compound  symmetry  case  method  computed band gap [eV]
MoNbW  C2/m  under 16 GPa pressure  r2SCAN  0.00
Br6C2Zn  P21/c  under 2 GPa pressure  r2SCAN+rVV10  2.47